Calculated properties

Formula; Space group; Case; Functional; Remark; Result; observed
C9H7N5; P-1; at 1.5 gigapascals; rVV10; -; average electron effective mass 2.63 m_0; -
Mo4NiGaC2; P-6m2; -; rSCAN; -; formation energy per atom -0.04 eV per atom; -
Pd4Ag5; C2/m; -; LDA; -; mean density of states in a window of roughly ±0.2 eV centred on EF 0.352 states/eV per atom; -
Li2TeCl6; P-31m; under uniaxial strain of +4.5% in the [1-100] direction; r²SCAN+D3(BJ); -; average volume per atom 23.4 A^3/atom; -
GaAl6Sb4As3; R3m; (0001)-plane biaxial strain: -1.5%; HSE; -; strain perpendicular to the (0001) plane 1.020 %; -
Cs3NbO8; I-42m; -; HSE; -; average electron effective mass 1.56 m_0; -
V2RuIrRh8; C2/m; -; HSE12s; -; computed band gap 0.00 eV; -
BaAg2IrF8; P2/m; (100)-plane biaxial strain: +4.5%; HSE; -; largest local spin magnetic moment μ_spin 0.807 Bohr magnetons; -
B2 IrAl; -; -; SCAN; -; mean density of states in a window of roughly ±0.2 eV centred on EF 0.239 states/eV per atom; -
MgHg2ZnTe4; R3m; R3m-ordered, unlike-pair fraction 30%; PET-MAD-S 1.6+D3(BJ) (machine-learned potential); -; average volume per atom 32.6 A^3/atom; -
Sm4SbSe3; I4/mmm; (001)-plane biaxial strain: -3%; HSE; -; computed band gap 0.00 eV; -
2H delafossite copper aluminum dioxide; -; under uniaxial strain of +2.4% in the [11-20] direction; vdW-DF-C09; -; "E_strain 4.801 meV per atom; longitudinal stress in uniaxial tension (+) or compression (−) 6.184 GPa"; -
Cs2SeS2; Cmc2_1; under uniaxial strain of -3% in the [001] direction; HSE; -; "lattice parameter a 7.922 angstrom; b-axis length 11.26 angstrom; c 8.084 angstrom; density ρ 3.767 g/cm3; average nearest-neighbour interatomic distance 2.744 angstrom; minimum first-shell coordination distance d_min of S 2.214 angstrom"; -
NbMnPtAl; F-43m; -; GGA-PBEsol; -; total magnetic moment per atom 0.15 Bohr magnetons per atom; -
Ni3ZnO7; R-3; -; HSE; -; computed band gap 2.66 eV; -
MnB; Cmcm; +1.6% biaxial strain in the (010) plane; optB88-vdW; -; "mean density of states in a window of roughly ±0.2 eV centred on EF 0.598 states/eV per atom; average Fermi velocity 2.611 10⁵ m/s; spin polarisation of the electronic states near the Fermi level 12.31 %; largest local spin magnetic moment μ_spin 1.743 Bohr magnetons"; -
Mg2La2Sb2N; I4/mmm; -; MACE-MPA-0 (machine-learned potential); -; lowest optical phonon frequency at Γ (imaginary shown as negative) 72.23 1/cm; -
Rb2SbSeCl5; I4mm; -; TPSSh; -; average volume per atom 33.0 A^3/atom; -
C22H2F10O2Se3; P-1; -; rVV10; -; bulk modulus B0 12 GPa; -
In12C2P3N; P1; -1.2% biaxial strain in the (001) plane; HSE03; -; computed band gap 0.00 eV; -
CoPt3; P4/nmm; -; optB88-vdW; doubtful: it includes the strain energy of another functional's geometry; formation energy per atom 0.01 eV per atom; -
Zr3Ti3Sn2Si; P-62m; -; PBEsol+DMFT; -; computed band gap 0.00 eV; -
NaRhS2; P-3m1; -; GGA-PBEsol; -; formation energy per atom -0.83 eV per atom; -
wolframite-type nickel(II) molybdate; -; (001)-plane biaxial strain: -2%; GGA-PBEsol; -; total magnetic moment per atom 0.33 Bohr magnetons per atom; -
Sc4NiIn3; P4/mmm; spins alternating (110) planes; GGA-PBEsol; -; "mean density of states in a window of roughly ±0.4 eV centred on EF 0.776 states/eV per atom; largest local spin magnetic moment μ_spin 0.000 Bohr magnetons; total energy minus that of the run with ferromagnetic starting moments 1.17 meV per Ni atom"; -
magnesium telluride (MgTe); P4_2/mnm; -; TASK; -; "onset energy of strong light absorption (abs. coeff. 10/μm) 5.329 eV; R at 589 nm 11.40 %; real part of the complex refractive index at 589 nm 2.019; extinction coefficient at 589 nm 0.000; real part of the complex refractive index at 193 nm 2.873; extinction coefficient at 193 nm 1.873"; -
chalcopyrite ZnSiP2; I-42d; +0.8% biaxial strain in the (001) plane; HSE; -; average electron effective mass 0.34 m_0; unstrained ZnSiP2 (I-42d): electron mass = 0.11 m_e (300 K, Hall effect)
MoCo3Si5; P3m1; -; r²SCAN; -; average volume per atom 13.1 A^3/atom; -
Cd4MgO5; R3m; at 8 gigapascals; PET-OMat-S (machine-learned potential); -; average volume per atom 14.9 A^3/atom; -
CdZn5SSe5; P3m1; -; Stillinger-Weber (force field); -; average volume per atom 23.1 A^3/atom; -
Ag2GaO4; I4_1/a; -; GGA-PBEsol; -; average volume per atom 11.3 A^3/atom; -
ScBiO4; Cmmm; (010) biaxial strain, ε∥ = +1%, ε⊥ = 0; LDA; -; computed Eg (direct) 0.150 eV; -